We ran r2SCAN on rhombohedral Bi₆SbO₁₂ (space group R-3, #148) and found that its imaginary part of the dielectric constant due to interband transitions at 0.5 eV is 4.4, its imaginary part of the dielectric constant due to interband transitions at 0.75 eV is 2.1, its imaginary part of the dielectric constant due to interband transitions at 1 eV is 0.55, its imaginary part of the dielectric constant due to interband transitions at 1.25 eV is 1.5, its imaginary part of the dielectric constant due to interband transitions at 1.5 eV is 1.1 and its imaginary part of the dielectric constant due to interband transitions at 2 eV is 0.56. When orthorhombic USiAsO (space group Pmmn, #59) is calculated with r2SCAN, the partial DOS of U 6d states at EF per eV and U atom is 0.11, the partial DOS of U 5f states at EF per eV and U atom is 0.55, the partial DOS of Si 3p states at EF per eV and Si atom is 0.31, the partial DOS of As 4s states at EF per eV and As atom is 0.006, the partial DOS of As 4p states at EF per eV and As atom is 0.090 and the partial DOS of O 2p states at EF per eV and O atom is 0.009. We ran r2SCAN on tetragonal NiIr₅Ga₄ (space group P4/mmm, #123) and found that its calculated bandgap energy is 0.00 eV. When rhombohedral TlErS₂ (space group R-3m, #166) is calculated with r2SCAN+rVV10, the effective hole mass parallel to the ab plane is 0.64 m₀ and the c-axis hole effective mass is 0.19 m₀. When Ag2AuSnTe4 (space group I-42m) is calculated with r2SCAN+rVV10, the Bader partial charge averaged over Ag sites is 0.11 e, the Bader partial charge averaged over Au sites is -0.24 e, the Bader partial charge averaged over Sn sites is 0.77 e and the Bader partial charge averaged over Te sites is -0.19 e. We ran r2SCAN+rVV10 shifted to the HSE06 gap on C8H8Ag2N6O11Zn (space group P-1) and found that its optical absorption edge at 1 μm⁻¹ (direct transitions only) is 4.10 eV, its calculated optical absorption onset relative to Eg is 0.30 eV, its optical absorption edge at 10 μm⁻¹ (direct transitions only) is 5.25 eV, its direct absorption coefficient at 589 nm is 0.00 per μm and its ideal solar cell efficiency η (thickness L = 0.5 μm, direct absorption) is 0.0 %. We ran r2SCAN on tetragonal CaSc₄Cu₅ (space group P4/mmm, #123) and found that its wavelength of the dip in reflectivity is 480 nm and its dip reflectivity R_dip is 29 %. We ran r2SCAN on tetragonal Ti₂NbPt₉ (space group P4/mmm, #123) and found that its mean atoms-in-molecules (AIM) basin volume for Ti is 8.9 Å3, its mean atoms-in-molecules (AIM) basin volume for Nb is 11.6 Å3 and its mean atoms-in-molecules (AIM) basin volume for Pt is 17.1 Å3. When trigonal GaNbF₆ (space group P312, #149) is calculated with r2SCAN, the E_form is -2.94 eV atom⁻¹. When trigonal Yb₂TeO₆ (space group P321, #150) is calculated with r2SCAN shifted to the HSE06 gap, the optical absorption edge at 1 μm⁻¹ (direct transitions only) is 4.66 eV, the calculated optical absorption onset relative to Eg is 0.07 eV, the optical absorption edge at 10 μm⁻¹ (direct transitions only) is 4.69 eV, the direct absorption coefficient at 589 nm is 0.00 per μm and the ideal solar cell efficiency η (thickness L = 0.5 μm, direct absorption) is 0.0 %. When SnTe5 (space group P2/m) is calculated with r2SCAN+rVV10, the n(Sn 5s) per atom summed over filled states is 1.7, the tin 5s band centre (filled states only, Fermi level at zero) is -6.89 eV, the n(Sn 5p) per atom summed over filled states is 2.2, the n(Te 5s) per atom summed over filled states is 1.9, the tellurium 5s band centre (filled states only, Fermi level at zero) is -11.34 eV and the n(Te 5p) per atom summed over filled states is 4.1. When monoclinic SiPN₃ (space group Cc, #9) is calculated with r2SCAN, the C11 is 256 GPa, the C12 is 76.4 GPa, the C13 is 29.5 GPa, the C22 is 409 GPa, the C23 is 53.9 GPa and the C33 is 373 GPa. We ran r2SCAN on orthorhombic Hf₂Ti₃In₃ (space group Immm, #71) and found that its Ti–Ti nearest-neighbor distance is 2.99 Å, its nearest-neighbour bond length d(Ti–In) is 3.01 Å and its Hf–Hf nearest-neighbor distance is 3.02 Å. We ran r2SCAN on hexagonal HoNiP (space group P6₃/mmc, #194) and found that its n(Ho 5d) per atom summed over filled states is 2.2, its n(Ni 3d) per atom summed over filled states is 8.9, its nickel 3d band centre (filled states only, Fermi level at zero) is -2.11 eV, its n(P 3p) per atom summed over filled states is 3.9 and its phosphorus 3p band centre (filled states only, Fermi level at zero) is -4.00 eV. When rock-salt BaO is calculated with r2SCAN+rVV10, the Pugh ratio (K/G) is 2.08, the longitudinal sound velocity is 4.63 km/s, the transverse wave speed cT is 2.51 km/s, the average sound velocity is 2.80 km/s, the Debye temperature (ΘD) is 302 K and the minimal lattice thermal conductivity (k_min) is 0.71 W/m·K. In experiments on it, the longitudinal speed of sound is 4.528 km/s (rock salt, 296 K, adiabatic, Hill average of single-crystal constants, ultrasonic pulse), the transverse speed of sound is 2.473 km/s (rock salt, 280 K, adiabatic, Hill average of single-crystal constants, ultrasonic pulse) and the Debye temperature is 296.4 K (rock salt, 280 K, from elastic constants, Hill average of single-crystal constants). We ran r2SCAN+U shifted to the HSE06 gap on CaFeTi(PO4)3 (space group R3c) and found that its n⊥c (λ = 589 nm) is 1.81 and its refractive index at 589 nm for light polarized along c is 1.83.